Computed values

1. Zn5S4Te [I-4]: Stillinger-Weber (force field) Hill-averaged shear modulus G_H 29.91 GPa, polycrystalline Young's modulus (Hill) 79.50 GPa, C11 114.7 GPa, C12 58.98 GPa, C13 60.70 GPa, C33 108.2 GPa
2. hafnium titanium selenide HfTiSe4 [Imma], (110) face, 12.9 Å film: HISS calculated minimum vertical band gap 0.965 eV
3. CuIn2Se3Cl [Cm], (010) face, 4.1 Å film: r²SCAN conduction band minimum below the vacuum level 4.4 eV
4. In5N3As2 [R-3m]: PET-OMat-S (machine-learned potential) C44 48.15 GPa, Voigt-Reuss-Hill Poisson ratio ν_VRH 0.344, longitudinal sound velocity v_l (polycrystalline) 4.350 km s⁻¹, shear sound speed (polycrystalline) 2.121 km s⁻¹, Debye temperature derived from elastic moduli 275.6 K